Computed values

SbAsTe<sub>3</sub> (space group C2/m), atomically thin sheet, 2 ML | HSE06+D3 | theoretical VBM–CBM gap 0.68 eV
KMnCl<sub>3</sub> (space group P2<sub>1</sub>/m), Mn<sub>i</sub><sup>×</sup> center, 30-atom cell, μ<sub>i</sub> = μ<sub>i</sub>(pure element) | HSE06 (remark: not the ground state; doubtful: it includes the strain energy of another functional's geometry) | formation enthalpy 2.91 eV
SbTeI (space group C2/m), neutral Sb-on-I antisite, 36-atom cell | r2SCAN+D3(BJ) | mean outward NN displacement Δr around the defect -0.349 Å | maximum host-atom displacement Δr<sub>max</sub> 0.963 Å
CaMgNi<sub>3</sub>O<sub>8</sub> (space group Cm) | HSE06 | ΔH<sub>f</sub> -1.43 eV per atom
PdAl (space group P2<sub>1</sub>3), Ag<sub>Pd</sub> center, sublattice concentration 1/16 | r2SCAN | lattice parameter a 4.875 Å | mean dopant–neighbour distance over the 13 closest atoms 2.818 Å | per-atom volume change ΔV/V<sub>0</sub> 0.675 %
(110) RuB surface (space group I4<sub>1</sub>md), film thickness 6.0 Å | HSE06 | electronic DOS in a window of about ±0.2 eV centered on the Fermi energy 0.257 states/eV per atom
NiS2, (100) film, about 9 Å thick, with Te for the outermost S | PBEsol+DMFT | largest paramagnetic-state d-shell local moment at long times 0.292 μB | maximum equal-time d-shell moment 1.110 μB | quasiparticle mass enhancement factor m*/m<sub>b</sub> 1.561
CsCl-type VRu, Ca<sub>V</sub> center, sublattice concentration 1/16 | r2SCAN+SOC | energy of substitution 1.56 eV